Computed values

Task: estimate the PET-OMAD-S+D3(BJ) (machine-learned potential) result for HgZn$_4$SeTe$_4$ (R3m, rhombohedral).
Answer: second-order elastic constant C$_{44}$ 16.97 GPa, ν$_H$ 0.334, aggregate compressional wave velocity V$_P$ 3.511 km/s, v$_t$ (polycrystal) 1.753 km/s and Debye temperature from elastic wave velocities 195.0 K

Q: What does PET-OMat-S (machine-learned potential) give for LaRhNiGa$_2$ (I$\bar{4}$m2, tetragonal)?
A: The second-order elastic constant C$_{44}$ is 42.70 GPa, the ν$_H$ is 0.355, the aggregate compressional wave velocity V$_P$ is 4.178 km/s, the v$_t$ (polycrystal) is 1.981 km/s and the Debye temperature from elastic wave velocities is 250.8 K.

Q: What does MACE-MPA-0 (machine-learned potential) give for CaAuAl6 (P4/mmm)?
A: The second-order elastic constant C$_{44}$ is 37.00 GPa, the ν$_H$ is 0.302, the aggregate compressional wave velocity V$_P$ is 5.222 km/s, the v$_t$ (polycrystal) is 2.781 km/s and the Debye temperature from elastic wave velocities is 340.7 K.

Q: What does DFT-PBEsol give for RbBrF$_2$ (R$\bar{3}$m, rhombohedral)?
A: The second-order elastic constant C$_{44}$ is -0.82 GPa.

Task: estimate the MACE-MPA-0 (machine-learned potential) result for Na$_2$AgAsSe$_4$ (I$\bar{4}$, tetragonal).
Answer: second-order elastic constant C$_{44}$ 5.44 GPa, ν$_H$ 0.396, aggregate compressional wave velocity V$_P$ 2.593 km/s, v$_t$ (polycrystal) 1.076 km/s and Debye temperature from elastic wave velocities 120.6 K

Q: What does PET-OMat-S (machine-learned potential) give for ReAlSn (I4mm, tetragonal)?
A: The second-order elastic constant C$_{44}$ is 134.5 GPa, the ν$_H$ is 0.218, the aggregate compressional wave velocity V$_P$ is 5.207 km/s, the v$_t$ (polycrystal) is 3.127 km/s and the Debye temperature from elastic wave velocities is 402.4 K.

Task: estimate the DFT-PBEsol result for LiHfPtGa (F-43m).
Answer: second-order elastic constant C$_{44}$ 112.1 GPa, ν$_H$ 0.289, aggregate compressional wave velocity V$_P$ 4.487 km/s, v$_t$ (polycrystal) 2.444 km/s and Debye temperature from elastic wave velocities 328.1 K

Q: What does SevenNet-0 (machine-learned potential) give for CaNiSi$_3$ (I4mm, tetragonal)?
A: The second-order elastic constant C$_{44}$ is 21.12 GPa, the ν$_H$ is 0.385, the aggregate compressional wave velocity V$_P$ is 5.755 km/s, the v$_t$ (polycrystal) is 2.493 km/s and the Debye temperature from elastic wave velocities is 330.7 K.

Task: estimate the SevenNet-l3i5 (machine-learned potential) result for Sr$_2$NaO$_2$Br (R$\bar{3}$m, rhombohedral).
Answer: second-order elastic constant C$_{44}$ 2.11 GPa and ν$_H$ 0.391

Task: estimate the HISS result for RuRhCdSn (F$\bar{4}$3m, cubic).
Answer: second-order elastic constant C$_{44}$ 107.5 GPa, ν$_H$ 0.289, aggregate compressional wave velocity V$_P$ 5.346 km/s, v$_t$ (polycrystal) 2.912 km/s and Debye temperature from elastic wave velocities 384.9 K

Q: What does DFT-r2SCAN give for MgTaNi2 (Fm-3m)?
A: The second-order elastic constant C$_{44}$ is 86.65 GPa, the ν$_H$ is 0.324, the aggregate compressional wave velocity V$_P$ is 5.176 km/s, the v$_t$ (polycrystal) is 2.643 km/s and the Debye temperature from elastic wave velocities is 367.8 K.

Task: estimate the PET-OMat-S (machine-learned potential) result for W$_4$VC$_5$ (P$\bar{6}$m2, hexagonal).
Answer: second-order elastic constant C$_{44}$ 205.4 GPa, ν$_H$ 0.230, aggregate compressional wave velocity V$_P$ 7.030 km/s, v$_t$ (polycrystal) 4.163 km/s and Debye temperature from elastic wave velocities 630.3 K

Q: What does DFT-PBEsol give for CdHg$_2$Zn$_3$Te$_6$ (P3m1, trigonal)?
A: The second-order elastic constant C$_{44}$ is 15.45 GPa, the ν$_H$ is 0.328, the aggregate compressional wave velocity V$_P$ is 3.221 km/s, the v$_t$ (polycrystal) is 1.629 km/s and the Debye temperature from elastic wave velocities is 172.9 K.

Task: estimate the MACE-MPA-0 (machine-learned potential) result for LaNiRuSn$_2$ (I$\bar{4}$m2, tetragonal).
Answer: second-order elastic constant C$_{44}$ 32.31 GPa, ν$_H$ 0.407, aggregate compressional wave velocity V$_P$ 3.765 km/s, v$_t$ (polycrystal) 1.489 km/s and Debye temperature from elastic wave velocities 179.6 K

Task: estimate the PET-MAD-S 1.6 (machine-learned potential) result for SnGe$_9$Si$_2$ (P3m1, trigonal).
Answer: second-order elastic constant C$_{44}$ 31.64 GPa, ν$_H$ 0.248, empirically estimated Vickers hardness 5.747 GPa, aggregate compressional wave velocity V$_P$ 4.814 km/s, v$_t$ (polycrystal) 2.786 km/s and Debye temperature from elastic wave velocities 322.0 K

Task: estimate the PET-OMAD-S (machine-learned potential) result for Au$_2$AgSn$_2$ (P$\bar{3}$m1, trigonal).
Answer: second-order elastic constant C$_{44}$ 9.39 GPa, ν$_H$ 0.447, aggregate compressional wave velocity V$_P$ 2.828 km/s, v$_t$ (polycrystal) 0.878 km/s and Debye temperature from elastic wave velocities 106.6 K

Task: estimate the PET-OMat-S (machine-learned potential) result for CrMoPt8 (P4/m).
Answer: second-order elastic constant C$_{44}$ 123.0 GPa, ν$_H$ 0.319, aggregate compressional wave velocity V$_P$ 4.320 km/s, v$_t$ (polycrystal) 2.228 km/s and Debye temperature from elastic wave velocities 299.8 K

Q: What does SevenNet-l3i5 (machine-learned potential) give for MgRh$_2$PtB (P4/mmm, tetragonal)?
A: The second-order elastic constant C$_{44}$ is 19.05 GPa, the ν$_H$ is 0.389, the aggregate compressional wave velocity V$_P$ is 4.930 km/s, the v$_t$ (polycrystal) is 2.101 km/s and the Debye temperature from elastic wave velocities is 292.1 K.

Q: What does PET-OMAD-S (machine-learned potential) give for ScTiB$_4$ (P6/mmm, hexagonal) (1/1 superlattice)?
A: The second-order elastic constant C$_{44}$ is 201.1 GPa, the ν$_H$ is 0.113, the aggregate compressional wave velocity V$_P$ is 10.78 km/s, the v$_t$ (polycrystal) is 7.123 km/s and the Debye temperature from elastic wave velocities is 1113 K.
As measured, Sc0.5Ti0.5B2 (alloy, P6/mmm) has a Debye temperature of 1060 K (calorimetric).

Q: What does PET-OMat-S (machine-learned potential) give for MoIr$_2$Zn (P4/mmm, tetragonal)?
A: The second-order elastic constant C$_{44}$ is 135.3 GPa, the ν$_H$ is 0.285, the aggregate compressional wave velocity V$_P$ is 5.031 km/s, the v$_t$ (polycrystal) is 2.757 km/s and the Debye temperature from elastic wave velocities is 374.6 K.

Q: What does DFT-PBEsol give for GdScCu$_2$O$_2$Te$_2$ (P4mm, tetragonal)?
A: The second-order elastic constant C$_{44}$ is 11.52 GPa, the largest on-site spin moment is 6.818 μB, the ν$_H$ is 0.357, the aggregate compressional wave velocity V$_P$ is 4.028 km/s, the v$_t$ (polycrystal) is 1.899 km/s and the Debye temperature from elastic wave velocities is 245.8 K.

Task: estimate the MACE-MPA-0 (machine-learned potential) result for ZnPd5As (P4/mmm).
Answer: second-order elastic constant C$_{44}$ 62.27 GPa, ν$_H$ 0.328, aggregate compressional wave velocity V$_P$ 4.555 km/s, v$_t$ (polycrystal) 2.304 km/s and Debye temperature from elastic wave velocities 306.6 K

Q: What does PET-OMat-S (machine-learned potential) give for YZn2Al2 (I4/mmm)?
A: The second-order elastic constant C$_{44}$ is 56.14 GPa, the ν$_H$ is 0.268, the aggregate compressional wave velocity V$_P$ is 5.309 km/s, the v$_t$ (polycrystal) is 2.991 km/s and the Debye temperature from elastic wave velocities is 374.3 K.

Task: estimate the DFT-HSE06 result for PdAgZn$_2$ (Fm$\bar{3}$m, cubic).
Answer: second-order elastic constant C$_{44}$ 68.21 GPa and ν$_H$ 0.382